Simulation summary

| formula | symmetry | system | measured | method | calculated smallest direct gap [eV] |
|---|---|---|---|---|---|
| rutile SnO2 | P42/mnm | -1% biaxial strain in the (110) plane | unstrained SnO2 (P42/mnm): band gap = 3.47 eV (298 K) | GLLB-SC | 3.338 |